Calculated properties

## bare TiN(100), RuO4 adsorbed on a full inhibitor layer of benzaldehyde (bound by benzaldehyde → benzaldehyde*; 2.2 per nm²), 1.78 nm² cell
rev-vdW-DF2//r²SCAN+rVV10 results
remark: not checked against measurements; its electronic state is in doubt
adsorption energy of the intact molecule, negative when bound: -5.41 eV

## bare Cu(111), reaction [C6H6N]* + Ta(NMe2)5 → NMe2* + [C6H6N]Ta(NMe2)4 (Ta(NMe2)5 = pentakis(dimethylamido)tantalum) at a full inhibitor layer of aniline (bound by aniline → C6H6N* + ½ H2; 5.4 per nm²), less one molecule per cell,, 1.48 nm² cell
r²SCAN+rVV10 results
remark: not checked against measurements; a surface atom is drawn up, over an unknown barrier; an inhibitor lifts off the surface, over an unknown barrier; from a constrained structure, not a true saddle; the products lie above the transition state
saddle-point energy relative to the isolated reactants: 1.42 eV